At the LDA level, MnCuCd2 (P4/mmm) (+2.4% biaxial strain in the (001) plane, other dimensions held) shows a net moment of 1.0 μB/atom.

According to r2SCAN, NaCoVF6 (P321) has a net moment of 0.1 μB/atom.

At the r2SCAN level, orthorhombic TaVO4 (No. 65) shows a net moment of 0.3 μB/atom.

At the r2SCAN level, CuRh2O4 (Fd-3m) shows a net moment of 0.2 μB/atom.